DFT results

At the scalar-relativistic r2SCAN level, a neutral Ca atom interacting with a neutral Ti atom in vacuum (lowest electronic state found, classical scattering by the repulsive part of the potential, Ti striking Ca at rest, by laboratory energy) (remark: not checked against measurements) shows a stopping cross section due to elastic nuclear collisions at 219 eV of 364 eV Å², a stopping cross section due to elastic nuclear collisions at 658 eV of 629 eV Å², a stopping cross section due to elastic nuclear collisions at 2194 eV of 1050 eV Å² and a stopping cross section due to elastic nuclear collisions at 6583 eV of 1450 eV Å².
At the DFT-PBEsol level, polar orthorhombic ZrO₂ (space group 29) with cation-site Al at 6.25% and compensating O vacancies on 1.56% of the O sublattice ((001) film at +2% biaxial strain, one quasi-random Zr30Al2O63 cell, single domain, axis 1 the long one and 3 along the polarization as counted from fluorite) (remark: not checked against measurements) shows an e33 of -1.65 C m⁻², an e31 of -2.08 C m⁻², an e32 of -1.82 C m⁻², an e15 of -0.40 C m⁻² and an e24 of 0.96 C m⁻².
According to harmonic transition-state theory on RPBE//rev-vdW-DF2, the reaction Ru(Cp)* + H* → Ru* + CpH* on Al-terminated RuAl(100) (remark: the path may rise further; only an estimate, as no saddle converged) has a log10(k_f/s⁻¹) at 200 °C, per site at unit coverages of -11.4, a log10(k_f/s⁻¹) at 300 °C, per site at unit coverages of -6.9, a log10(k_f/s⁻¹) at 400 °C, per site at unit coverages of -3.7 and a log10 of the reverse rate coefficient in s⁻¹ per surface site at 300 °C, for unit coverages of the reacting species of 8.0.
At the DFT-r2SCAN level, an In atom (with a share of the trapped electrons; neighbours O at 2.11, 2.12, 2.19 and 2.36 Å; nearest metal In at 3.07 Å; 1.75 Å from the defect) at an O vacancy (charge 0; the missing O was bonded to 3 In and 1 Ga; nearest metals In at 1.8 Å, In at 2.0 Å, In at 2.2 Å, Ga at 2.4 Å and Ga at 3.3 Å) in a-InGaZnO₄ (remark: not checked against measurements; a learned potential made the glass; with the core hole its sign may differ) shows an initial-state contribution to the In 1s binding energy shift from the average over In atoms in the defect-free film of 0.29 eV and an In 1s binding energy shift without final-state effects, relative to the same atom in the absence of the defect of 0.44 eV.